Relaxed structures from a DFT study of Ti on Cd's site in CdTe (F-43m)

They can include metastable forms and reference structures, such as a clean host or a free molecule. Learned potentials proposed many of the starting structures, and made any amorphous part.

A periodic cell (Cd127Te128Ti, charge +1, net moment 1 μB), relaxed in HSE06:
256
Lattice="-13.1276 13.1276 13.1276 13.1276 -13.1276 13.1276 13.1276 13.1276 -13.1276" pbc="T T T"
Cd 13.089 9.835 -9.828
Cd 9.834 13.09 -9.828
Te 8.204 8.204 -8.203
Te 14.766 8.221 -8.216
Te 11.487 11.488 -8.185
Te 8.221 14.766 -8.216
Cd 6.56 6.56 -6.561
Cd 13.126 6.57 -6.567
Cd 6.569 13.126 -6.567
Cd 9.834 9.835 -6.546
Te 8.199 4.919 -4.92
Te 14.769 4.929 -4.928
Te 4.919 8.199 -4.92
Te 11.487 8.202 -4.918
Te 8.202 11.487 -4.918
Te 4.929 14.77 -4.928
Cd 13.128 3.286 -3.287
Cd 19.683 3.289 -3.288
Cd 9.842 6.559 -3.278
Cd 16.409 6.565 -3.281
Cd 6.559 9.842 -3.278
Cd 13.125 9.842 -3.271
Cd 3.286 13.128 -3.287
Cd 9.842 13.125 -3.271
Cd 6.564 16.41 -3.281
Cd 3.289 19.683 -3.288
Te 8.212 1.642 -1.643
Te 14.766 1.642 -1.644
Te 21.325 1.636 -1.635
Te 4.897 4.897 -1.642
Te 11.488 4.922 -1.642
Te 18.052 4.922 -1.638
Te 1.642 8.212 -1.643
Te 8.193 8.193 -1.64
Te 14.771 8.202 -1.638
Te 4.922 11.488 -1.642
Te 11.483 11.483 -1.636
Te 1.642 14.766 -1.644
Te 8.202 14.771 -1.638
Te 4.922 18.052 -1.638
Te 1.636 21.325 -1.635
Ti 0 0 0
Cd 6.59 0 0
Cd 13.127 0 0
Cd 19.665 0 0
Cd 3.282 3.282 0.032
Cd 9.853 3.283 0.003
Cd 16.402 3.283 -0.002
Cd 6.55 6.55 -0.001
Cd 0 6.59 0
Cd 13.127 6.562 0
Cd 9.837 9.837 -0.001
Cd 3.283 9.853 0.003
Cd 0 13.128 0
Cd 6.562 13.128 0
Cd 3.283 16.402 -0.002
Cd 0 19.665 0
Te 1.563 -1.563 1.602
Te 8.212 -1.642 1.643
Te 14.766 -1.642 1.644
Te 21.325 -1.636 1.636
Te -1.563 1.563 1.602
Te 4.93 1.636 1.635
Te 11.489 1.642 1.644
Te 18.043 1.642 1.644
Te 1.636 4.93 1.636
Te 8.203 4.922 1.638
Te 14.767 4.922 1.642
Te -1.642 8.212 1.643
Te 4.922 8.203 1.638
Te 11.484 8.202 1.638
Te 1.642 11.49 1.644
Te 8.202 11.484 1.638
Te -1.643 14.766 1.644
Te 4.922 14.767 1.642
Te 1.642 18.043 1.643
Te -1.636 21.325 1.636
Cd 6.567 -3.275 3.281
Cd 13.128 -3.286 3.287
Cd 19.683 -3.289 3.289
Cd 3.293 0.038 3.299
Cd 9.853 0.002 3.286
Cd 16.402 -0.002 3.286
Cd 0.038 3.293 3.299
Cd 6.572 3.289 3.288
Cd 13.127 3.286 3.287
Cd 19.688 3.275 3.281
Cd -3.275 6.567 3.281
Cd 3.289 6.572 3.288
Cd 9.846 6.565 3.282
Cd 16.413 6.559 3.279
Cd 6.565 9.846 3.282
Cd 13.13 9.842 3.271
Cd 0.002 9.853 3.286
Cd -3.286 13.128 3.287
Cd 3.286 13.127 3.287
Cd 9.842 13.13 3.271
Cd -0.002 16.402 3.286
Cd 6.559 16.413 3.279
Cd -3.29 19.683 3.288
Cd 3.275 19.689 3.281
Te 8.199 -4.919 4.92
Te 14.769 -4.929 4.928
Te 4.906 -1.639 4.911
Te 11.488 -1.643 4.925
Te 18.052 -1.64 4.923
Te 1.64 1.64 4.943
Te 8.203 1.64 4.923
Te 14.767 1.643 4.925
Te -1.639 4.906 4.911
Te 4.924 4.924 4.925
Te 11.485 4.929 4.929
Te 18.055 4.919 4.92
Te -4.92 8.2 4.92
Te 1.64 8.203 4.923
Te 8.207 8.207 4.925
Te 14.768 8.202 4.918
Te -1.643 11.488 4.925
Te 4.929 11.486 4.928
Te 11.485 11.485 4.911
Te -4.929 14.77 4.928
Te 1.643 14.767 4.925
Te 8.202 14.768 4.918
Te -1.64 18.052 4.923
Te 4.919 18.056 4.92
Cd 6.56 -6.56 6.561
Cd 13.126 -6.57 6.567
Cd 3.277 -3.278 6.572
Cd 9.844 -3.282 6.563
Cd 16.409 -3.284 6.565
Cd 0 0 6.594
Cd 6.558 0.002 6.561
Cd 13.127 0 6.564
Cd -3.278 3.278 6.572
Cd 3.293 3.293 6.581
Cd 9.846 3.284 6.565
Cd 16.411 3.282 6.563
Cd -6.56 6.56 6.561
Cd 0.002 6.558 6.561
Cd 6.567 6.568 6.567
Cd 13.129 6.57 6.567
Cd -3.282 9.844 6.563
Cd 3.283 9.846 6.565
Cd 9.85 9.85 6.556
Cd -6.57 13.126 6.567
Cd 0 13.128 6.564
Cd 6.57 13.129 6.567
Cd -3.284 16.409 6.565
Cd 3.281 16.411 6.563
Te 8.204 -8.204 8.203
Te 4.921 -4.921 8.203
Te 11.487 -4.924 8.205
Te 1.642 -1.642 8.217
Te 8.198 -1.642 8.199
Te 14.77 -1.64 8.203
Te -1.643 1.643 8.217
Te 4.925 1.641 8.21
Te 11.484 1.64 8.203
Te -4.921 4.921 8.203
Te 1.64 4.925 8.21
Te 8.208 4.928 8.207
Te 14.767 4.924 8.205
Te -8.204 8.204 8.203
Te -1.642 8.198 8.199
Te 4.928 8.208 8.207
Te 11.489 8.222 8.217
Te -4.924 11.488 8.205
Te 1.64 11.485 8.203
Te 8.221 11.489 8.217
Te -1.64 14.771 8.203
Te 4.924 14.768 8.205
Cd 9.838 -6.556 9.839
Cd 16.402 -6.561 9.847
Cd 6.563 -3.282 9.846
Cd 13.125 -3.275 9.842
Cd 9.841 -0.001 9.841
Cd 6.568 3.285 9.849
Cd 13.13 3.275 9.842
Cd -3.282 6.563 9.846
Cd 3.285 6.568 9.849
Cd 9.853 6.561 9.847
Cd -6.556 9.838 9.839
Cd -0.001 9.842 9.841
Cd 13.165 9.835 9.829
Cd 6.561 9.853 9.847
Cd -3.275 13.125 9.842
Cd 3.274 13.13 9.842
Cd 9.834 13.165 9.828
Cd -6.561 16.402 9.847
Cd 3.285 0.002 9.857
Cd 0.002 3.285 9.856
Te 11.491 -8.198 11.492
Te 8.206 -4.924 11.489
Te 4.926 -1.644 11.49
Te 11.485 -1.638 11.484
Te 1.645 1.645 11.492
Te 8.205 1.64 11.486
Te -1.644 4.926 11.49
Te 4.935 4.935 11.488
Te 11.486 4.916 11.485
Te -4.924 8.206 11.489
Te 1.64 8.205 11.486
Te 8.23 8.23 11.485
Te -8.198 11.492 11.492
Te -1.638 11.485 11.484
Te 4.915 11.486 11.484
Te 11.564 11.564 11.526
Cd 9.845 -9.845 13.096
Cd 6.578 -6.578 13.129
Cd 3.29 -3.29 13.129
Cd 9.845 -3.275 13.125
Cd 0 0 13.128
Cd 6.565 0 13.128
Cd -3.29 3.29 13.129
Cd 3.29 3.29 13.126
Cd 9.845 3.275 13.13
Cd -6.578 6.578 13.129
Cd 0 6.566 13.128
Cd 6.578 6.578 13.127
Cd -9.845 9.845 13.096
Cd -3.275 9.845 13.125
Cd 3.275 9.845 13.13
Cd 9.845 9.845 13.16
Te 8.23 -8.23 14.77
Te 4.935 -4.935 14.768
Te 1.644 -1.645 14.763
Te 8.205 -1.64 14.77
Te -1.645 1.645 14.763
Te 4.926 1.644 14.766
Te -4.935 4.935 14.768
Te 1.643 4.926 14.766
Te 8.206 4.924 14.766
Te -8.23 8.23 14.77
Te -1.64 8.205 14.77
Te 4.924 8.206 14.766
Cd 6.568 -3.285 16.406
Cd 3.285 -0.003 16.399
Cd -0.003 3.285 16.399
Cd 6.563 3.282 16.409
Cd -3.285 6.568 16.406
Cd 3.282 6.563 16.409
Te 4.925 -1.641 18.046
Te 1.642 1.642 18.038
Te -1.641 4.925 18.046
Te 4.921 4.921 18.053
Cd 3.293 -3.293 19.674
Cd 0 0 19.661
Cd -3.293 3.293 19.674
Cd 3.277 3.278 19.683
Te 1.64 -1.64 21.313
Te -1.64 1.64 21.313
Te 4.906 1.639 21.344
Te 1.638 4.906 21.344
Cd 3.293 -0.038 22.956
Cd -0.038 3.293 22.956
Te 1.563 1.563 24.654

A periodic cell (Cd127Te128Ti, net moment 2 μB), relaxed in HSE06:
256
Lattice="-13.1276 13.1276 13.1276 13.1276 -13.1276 13.1276 13.1276 13.1276 -13.1276" pbc="T T T"
Cd 13.131 9.848 -9.845
Cd 9.849 13.135 -9.847
Te 8.204 8.205 -8.205
Te 14.769 8.206 -8.205
Te 11.487 11.489 -8.205
Te 8.204 14.769 -8.206
Cd 13.127 6.564 -6.565
Cd 9.845 9.847 -6.566
Cd 6.563 13.128 -6.565
Te 8.204 4.923 -4.925
Te 14.768 4.923 -4.924
Te 11.486 8.206 -4.925
Te 8.204 11.487 -4.924
Te 4.922 14.769 -4.924
Cd 6.563 3.281 -3.283
Cd 13.126 3.281 -3.284
Cd 19.692 3.281 -3.281
Cd 3.281 6.564 -3.282
Cd 9.845 6.564 -3.284
Cd 16.409 6.563 -3.283
Cd 6.563 9.846 -3.284
Cd 13.127 9.846 -3.283
Cd 3.281 13.128 -3.283
Cd 9.845 13.128 -3.283
Cd 6.562 16.41 -3.282
Cd 3.28 19.693 -3.28
Te 1.628 1.629 -1.627
Te 8.204 1.641 -1.642
Te 14.767 1.641 -1.642
Te 21.333 1.64 -1.64
Te 4.922 4.922 -1.642
Te 11.485 4.923 -1.643
Te 18.05 4.922 -1.642
Te 1.64 8.204 -1.641
Te 8.204 8.205 -1.643
Te 14.768 8.204 -1.643
Te 4.922 11.486 -1.642
Te 11.486 11.487 -1.643
Te 1.641 14.768 -1.64
Te 8.203 14.769 -1.642
Te 4.921 18.051 -1.64
Te 1.641 21.334 -1.638
Ti 0.001 0.002 0.002
Cd 6.563 0.002 0.001
Cd 13.126 0 0
Cd 19.692 0.001 0.001
Cd 3.282 3.281 -0.004
Cd 9.845 3.283 -0.001
Cd 16.408 3.282 -0.001
Cd 0.001 6.562 0.001
Cd 6.563 6.564 -0.001
Cd 13.126 6.564 -0.002
Cd 3.282 9.845 -0.001
Cd 9.845 9.846 -0.002
Cd 0 13.126 0.001
Cd 6.563 13.127 -0.001
Cd 3.281 16.409 0.001
Cd 0 19.693 0.003
Te 1.628 -1.627 1.629
Te 8.204 -1.64 1.641
Te 14.767 -1.641 1.641
Te 21.332 -1.639 1.643
Te -1.627 1.63 1.628
Te 4.923 1.643 1.642
Te 11.485 1.642 1.641
Te 18.048 1.641 1.641
Te 1.642 4.922 1.642
Te 8.205 4.924 1.64
Te 14.767 4.923 1.64
Te -1.64 8.204 1.64
Te 4.923 8.205 1.641
Te 11.486 8.205 1.639
Te 1.641 11.486 1.641
Te 8.204 11.486 1.64
Te -1.641 14.767 1.642
Te 4.922 14.768 1.641
Te 1.64 18.05 1.642
Te -1.641 21.335 1.642
Cd 6.564 -3.281 3.283
Cd 13.126 -3.282 3.282
Cd 19.69 -3.281 3.281
Cd 3.281 -0.003 3.28
Cd 9.845 0.001 3.282
Cd 16.407 0.001 3.282
Cd -0.003 3.28 3.282
Cd 6.564 3.283 3.283
Cd 13.126 3.283 3.282
Cd 19.689 3.282 3.282
Cd -3.281 6.564 3.282
Cd 3.283 6.563 3.282
Cd 9.845 6.565 3.282
Cd 16.408 6.564 3.281
Cd 0 9.844 3.282
Cd 6.564 9.845 3.282
Cd 13.127 9.846 3.281
Cd -3.283 13.126 3.282
Cd 3.283 13.126 3.283
Cd 9.845 13.127 3.281
Cd 0 16.408 3.283
Cd 6.563 16.409 3.282
Cd -3.281 19.693 3.282
Cd 3.282 19.691 3.282
Te 8.205 -4.924 4.923
Te 14.767 -4.924 4.923
Te 4.923 -1.639 4.923
Te 11.486 -1.641 4.923
Te 18.049 -1.64 4.922
Te 1.643 1.642 4.924
Te 8.206 1.643 4.924
Te 14.767 1.642 4.923
Te -1.64 4.923 4.923
Te 4.925 4.925 4.925
Te 11.486 4.925 4.924
Te 18.049 4.923 4.923
Te -4.924 8.203 4.922
Te 1.642 8.204 4.923
Te 8.206 8.206 4.924
Te 14.767 8.205 4.922
Te -1.642 11.485 4.923
Te 4.924 11.486 4.924
Te 11.486 11.486 4.922
Te -4.924 14.767 4.923
Te 1.641 14.767 4.923
Te 8.205 14.768 4.923
Te -1.641 18.05 4.922
Te 4.923 18.05 4.923
Cd 6.564 -6.565 6.564
Cd 13.126 -6.566 6.564
Cd 19.69 -6.564 6.562
Cd 3.283 -3.281 6.564
Cd 9.846 -3.283 6.564
Cd 16.408 -3.282 6.563
Cd 0.001 0.002 6.563
Cd 6.564 0.002 6.564
Cd 13.126 0.001 6.564
Cd -3.283 3.283 6.564
Cd 3.283 3.284 6.565
Cd 9.846 3.284 6.566
Cd 16.407 3.283 6.564
Cd -6.566 6.564 6.564
Cd 0 6.564 6.564
Cd 6.565 6.565 6.566
Cd 13.126 6.566 6.565
Cd -3.283 9.844 6.564
Cd 3.282 9.845 6.565
Cd 9.847 9.847 6.565
Cd -6.566 13.126 6.564
Cd -0.001 13.126 6.564
Cd 6.565 13.128 6.566
Cd -3.283 16.408 6.562
Cd 3.281 16.408 6.564
Te 8.205 -8.206 8.205
Te 14.769 -8.206 8.204
Te 4.923 -4.923 8.204
Te 11.486 -4.924 8.205
Te 18.049 -4.923 8.203
Te 1.641 -1.64 8.204
Te 8.205 -1.641 8.205
Te 14.767 -1.641 8.204
Te -1.642 1.642 8.204
Te 4.924 1.642 8.206
Te 11.487 1.642 8.206
Te -4.925 4.923 8.205
Te 1.642 4.924 8.206
Te 8.206 4.925 8.207
Te 14.767 4.924 8.206
Te -8.207 8.205 8.206
Te -1.642 8.204 8.205
Te 4.924 8.206 8.207
Te 11.487 8.207 8.208
Te -4.924 11.485 8.205
Te 1.64 11.486 8.205
Te 8.206 11.487 8.208
Te -8.207 14.767 8.205
Te -1.642 14.767 8.204
Te 4.923 14.768 8.205
Cd 13.132 -9.847 9.845
Cd 9.847 -6.566 9.847
Cd 6.565 -3.283 9.845
Cd 13.127 -3.282 9.845
Cd 3.283 0 9.846
Cd 9.846 0 9.846
Cd 0 3.282 9.846
Cd 6.565 3.283 9.847
Cd 13.127 3.283 9.848
Cd -3.283 6.564 9.847
Cd 3.283 6.564 9.847
Cd 9.847 6.565 9.849
Cd -6.566 9.846 9.847
Cd -0.001 9.845 9.846
Cd 6.565 9.846 9.849
Cd 13.125 9.848 9.849
Cd -9.848 13.131 9.849
Cd -3.283 13.127 9.845
Cd 3.281 13.127 9.846
Cd 9.849 13.123 9.849
Te 11.488 -8.207 11.487
Te 8.205 -4.925 11.486
Te 4.923 -1.642 11.486
Te 11.487 -1.642 11.487
Te 1.641 1.641 11.486
Te 8.206 1.641 11.488
Te -1.642 4.923 11.487
Te 4.924 4.924 11.488
Te 11.487 4.924 11.49
Te -4.924 8.205 11.488
Te 1.64 8.205 11.487
Te 8.207 8.206 11.49
Te -8.205 11.488 11.488
Te -1.642 11.486 11.487
Te 4.922 11.487 11.488
Te 11.501 11.5 11.503
Cd 9.846 -9.846 13.131
Cd 6.564 -6.566 13.126
Cd 3.282 -3.283 13.126
Cd 9.846 -3.283 13.127
Cd 0 0 13.126
Cd 6.564 -0.001 13.128
Cd -3.284 3.282 13.127
Cd 3.282 3.281 13.127
Cd 9.846 3.282 13.129
Cd -6.566 6.564 13.128
Cd -0.001 6.563 13.128
Cd 6.565 6.565 13.129
Cd -9.846 9.848 13.133
Cd -3.283 9.846 13.128
Cd 3.281 9.846 13.128
Cd 9.846 9.85 13.127
Te 8.205 -8.206 14.769
Te 4.922 -4.924 14.767
Te 1.64 -1.642 14.767
Te 8.204 -1.643 14.768
Te -1.642 1.64 14.767
Te 4.923 1.64 14.768
Te -4.925 4.923 14.768
Te 1.64 4.922 14.768
Te 8.205 4.923 14.77
Te -8.206 8.206 14.77
Te -1.642 8.204 14.769
Te 4.922 8.205 14.769
Cd 6.563 -3.283 16.409
Cd 3.281 -0.001 16.409
Cd 0 3.28 16.409
Cd 6.563 3.281 16.41
Cd -3.283 6.563 16.409
Cd 3.281 6.563 16.409
Te 4.922 -1.643 18.05
Te 1.64 1.639 18.05
Te -1.642 4.921 18.05
Te 4.921 4.922 18.05
Cd 3.28 -3.282 19.692
Cd -0.001 -0.001 19.692
Cd -3.282 3.28 19.692
Cd 3.281 3.28 19.691
Te 1.64 -1.64 21.334
Te -1.641 1.64 21.334

A periodic cell (Cd127Te128Ti, charge +1, net moment 1 μB), relaxed in DD-r2SCAN (13.3% exact exchange):
256
Lattice="-13.0835 13.0835 13.0835 13.0835 -13.0835 13.0835 13.0835 13.0835 -13.0835" pbc="T T T"
Cd 13.054 9.812 -9.813
Te 8.176 8.177 -8.177
Te 14.722 8.203 -8.204
Te 11.454 11.453 -8.172
Cd 13.085 6.557 -6.557
Cd 6.54 6.539 -6.539
Cd 9.807 9.806 -6.535
Cd 9.812 16.348 -6.538
Te 8.176 4.905 -4.906
Te 14.718 4.919 -4.919
Te 4.904 8.173 -4.904
Te 11.451 8.179 -4.909
Te 8.177 11.45 -4.909
Te 4.911 14.721 -4.913
Cd 6.552 3.267 -3.268
Cd 13.085 3.28 -3.28
Cd 19.607 3.282 -3.281
Cd 3.27 6.546 -3.265
Cd 9.814 6.542 -3.272
Cd 16.35 6.546 -3.274
Cd 6.541 9.812 -3.271
Cd 13.081 9.812 -3.264
Cd 3.275 13.085 -3.275
Cd 9.808 13.081 -3.264
Cd 6.542 16.355 -3.272
Cd 3.276 19.618 -3.277
Te 1.599 1.559 -1.561
Te 8.19 1.637 -1.637
Te 14.713 1.639 -1.64
Te 21.24 1.635 -1.634
Te 4.895 4.89 -1.635
Te 11.451 4.91 -1.639
Te 17.984 4.909 -1.635
Te 1.638 8.185 -1.637
Te 8.171 8.171 -1.637
Te 14.72 8.178 -1.634
Te 4.908 11.449 -1.638
Te 11.445 11.447 -1.633
Te 1.638 14.716 -1.637
Te 8.174 14.721 -1.634
Te 4.906 17.992 -1.634
Te 1.629 21.255 -1.63
Ti -0.001 0 0
Cd 6.573 0 0
Cd 13.083 0 0
Cd 19.593 0 0
Cd 3.289 3.282 0.035
Cd 9.824 3.275 0.002
Cd 16.342 3.275 -0.002
Cd 22.877 3.282 -0.035
Cd 6.538 6.536 0.001
Cd 13.083 6.544 0
Cd 19.628 6.536 -0.001
Cd 0 6.569 0
Cd 3.275 9.82 0.002
Cd 9.807 9.809 -0.001
Cd -0.001 13.083 0
Cd 6.541 13.084 0
Cd 3.275 16.347 -0.002
Cd -0.001 19.598 0
Te 1.599 -1.559 1.561
Te 8.19 -1.637 1.637
Te 14.713 -1.639 1.639
Te 21.24 -1.635 1.634
Te 4.926 1.635 1.634
Te 11.453 1.639 1.639
Te 17.976 1.637 1.637
Te 24.567 1.559 1.561
Te 1.629 4.912 1.629
Te 8.182 4.909 1.634
Te 14.715 4.91 1.638
Te 21.271 4.89 1.634
Te -1.639 8.185 1.636
Te 4.906 8.175 1.634
Te 11.446 8.178 1.634
Te 8.174 11.446 1.634
Te 1.638 11.451 1.636
Te -1.639 14.716 1.636
Te 4.908 14.718 1.638
Te 1.638 17.982 1.636
Te -1.63 21.255 1.629
Cd 6.552 -3.268 3.268
Cd 13.085 -3.28 3.28
Cd 19.607 -3.282 3.281
Cd 3.29 0.036 3.283
Cd 9.824 0.002 3.275
Cd 16.342 -0.002 3.275
Cd 22.876 -0.036 3.283
Cd 0.029 3.271 3.27
Cd 6.559 3.282 3.281
Cd 13.081 3.28 3.28
Cd 19.614 3.268 3.268
Cd 3.276 6.549 3.277
Cd 9.816 6.546 3.274
Cd 16.352 6.542 3.271
Cd 0.002 9.82 3.272
Cd 6.542 9.812 3.272
Cd 13.085 9.812 3.263
Cd -3.277 13.085 3.275
Cd 3.275 13.082 3.275
Cd 9.808 13.085 3.263
Cd -0.003 16.347 3.272
Cd 6.541 16.355 3.271
Cd -3.277 19.618 3.277
Cd 3.27 19.621 3.264
Te 8.176 -4.905 4.905
Te 14.718 -4.919 4.919
Te 4.896 -1.634 4.89
Te 11.451 -1.639 4.91
Te 17.984 -1.635 4.908
Te 1.628 1.63 4.912
Te 8.182 1.635 4.908
Te 14.715 1.639 4.91
Te 21.27 1.634 4.89
Te -1.639 4.88 4.88
Te 4.906 4.906 4.906
Te 11.448 4.919 4.919
Te 17.99 4.905 4.905
Te -4.905 8.173 4.904
Te 1.631 8.175 4.904
Te 8.178 8.18 4.911
Te 14.715 8.179 4.908
Te -1.637 11.45 4.906
Te 4.911 11.446 4.912
Te 11.445 11.447 4.899
Te -4.912 14.721 4.912
Te 1.636 14.717 4.906
Te 8.177 14.717 4.908
Te -1.632 17.992 4.904
Te 4.904 17.994 4.904
Cd 6.54 -6.539 6.539
Cd 3.27 -3.264 6.546
Cd 9.814 -3.272 6.542
Cd 16.351 -3.274 6.546
Cd 6.538 0.001 6.536
Cd 13.083 0 6.544
Cd 19.628 -0.001 6.536
Cd 3.275 3.277 6.549
Cd 9.815 3.274 6.546
Cd 16.352 3.272 6.542
Cd -6.541 6.539 6.539
Cd -0.003 6.527 6.527
Cd 6.543 6.544 6.544
Cd -3.268 9.81 6.538
Cd 3.269 9.812 6.541
Cd 9.812 9.819 6.538
Cd -6.545 13.082 6.547
Cd -0.001 13.084 6.54
Cd 6.544 13.085 6.547
Cd -3.27 16.355 6.541
Cd 3.267 16.357 6.538
Cd 13.085 -6.557 6.557
Cd 0 0 6.568
Cd 13.081 6.557 6.557
Te 8.176 -8.177 8.177
Te 14.722 -8.203 8.203
Te 4.904 -4.904 8.172
Te 11.451 -4.909 8.179
Te 1.638 -1.636 8.184
Te 8.172 -1.637 8.171
Te 14.72 -1.634 8.178
Te -1.639 1.636 8.184
Te 4.905 1.634 8.175
Te 11.446 1.634 8.178
Te -4.905 4.904 8.172
Te 1.631 4.904 8.175
Te 8.178 4.911 8.179
Te 14.715 4.909 8.179
Te -8.177 8.177 8.177
Te -1.635 8.165 8.164
Te 4.906 8.178 8.178
Te 11.444 8.203 8.203
Te -4.902 11.449 8.175
Te 1.631 11.445 8.174
Te 8.187 11.449 8.193
Te -8.188 14.718 8.193
Te -1.633 14.722 8.174
Te 4.901 14.718 8.175
Cd 13.054 -9.812 9.813
Cd 9.807 -6.535 9.806
Cd 6.541 -3.271 9.812
Cd 13.081 -3.263 9.812
Cd 3.275 0.002 9.82
Cd 9.807 -0.001 9.809
Cd 0.002 3.272 9.82
Cd 6.542 3.272 9.812
Cd 13.085 3.263 9.812
Cd -3.268 6.537 9.81
Cd 3.269 6.542 9.812
Cd 9.812 6.537 9.819
Cd -6.525 9.802 9.802
Cd -0.003 9.804 9.804
Cd 6.531 9.816 9.816
Cd 13.112 9.812 9.813
Cd -9.794 13.047 9.801
Cd -3.26 13.081 9.809
Cd 3.259 13.086 9.809
Cd 9.792 13.12 9.801
Te 8.177 -4.908 11.449
Te 4.908 -1.638 11.449
Te 11.445 -1.633 11.447
Te 8.174 1.634 11.445
Te -1.637 4.905 11.449
Te 4.911 4.913 11.446
Te 11.445 4.899 11.447
Te -4.902 8.175 11.449
Te 1.632 8.174 11.445
Te 8.187 8.193 11.449
Te -8.157 11.449 11.45
Te -1.63 11.444 11.444
Te 4.892 11.446 11.446
Te 11.454 -8.171 11.454
Te 1.638 1.637 11.451
Te 11.484 11.524 11.523
Cd -9.794 9.801 13.048
Cd 3.275 -3.275 13.084
Cd 9.808 -3.263 13.081
Cd -0.001 0 13.083
Cd 6.541 0 13.083
Cd -3.277 3.275 13.085
Cd 3.275 3.275 13.082
Cd 9.808 3.263 13.085
Cd -6.545 6.548 13.082
Cd -0.001 6.54 13.083
Cd 6.544 6.547 13.084
Cd -3.26 9.809 13.081
Cd 3.259 9.809 13.086
Cd 9.793 9.801 13.119
Te 4.911 -4.913 14.721
Te 1.638 -1.637 14.716
Te 8.174 -1.634 14.721
Te -1.639 1.637 14.716
Te 4.908 1.638 14.718
Te -4.912 4.913 14.721
Te 1.636 4.905 14.717
Te 8.177 4.908 14.717
Te -8.188 8.193 14.718
Te -1.633 8.174 14.722
Te 4.9 8.175 14.718
Cd 9.812 -6.537 16.348
Cd 3.275 -0.002 16.347
Cd -0.003 3.272 16.347
Cd 6.542 -3.272 16.355
Cd 6.541 3.271 16.355
Cd -3.27 6.542 16.355
Cd 3.267 6.537 16.357
Te 4.905 -1.634 17.992
Te 1.638 1.636 17.982
Te -1.633 4.904 17.992
Te 4.904 4.904 17.994
Cd 3.275 -3.277 19.618
Cd -0.001 0 19.599
Cd -3.277 3.277 19.618
Cd 3.27 3.264 19.621
Te 1.628 -1.63 21.255
Te -1.63 1.63 21.255
